## zincblende indium phosphide, antimony-for-indium substitution, charge +2, atom: P with 1 Sb at 2.52 Å and 3 In at 2.63 Å, 2.5 Å from the defect
r2SCAN meta-GGA results
net Bader charge on P in the ground state: -0.72 e
change in P Bader charge relative to the perfect crystal: 0.10 e